Rh<sub>2</sub>CuAl<sub>8</sub> (space group C2/m), Si incorporated on the Al sublattice (13-fold site), 1 in 24 by r2SCAN => DOS near E<sub>F</sub> (about ±0.4 eV) 0.250 states/eV per atom
Ag<sub>9</sub>Cu (space group P2/m) by EAM (force field) => Hill-averaged shear modulus G<sub>H</sub> 32.35 GPa, polycrystalline Young's modulus (Hill) 88.36 GPa, polycrystalline Poisson's ratio ν (Hill average) 0.365, longitudinal wave speed c<sub>L</sub> in a polycrystal 3.849 km s⁻¹, transverse acoustic velocity v<sub>T</sub> in polycrystalline form 1.772 km s⁻¹, Debye temperature (elastic) 232.7 K
Au<sub>4</sub>AgCu<sub>2</sub> (space group Pbam) by HSE03 => DOS near E<sub>F</sub> (about ±0.4 eV) 0.264 states/eV per atom
TiPt<sub>3</sub>, (100) surface slab, about 8 Å thick, with Pd for the outermost Pt by LDA => work function Φ 4.57 eV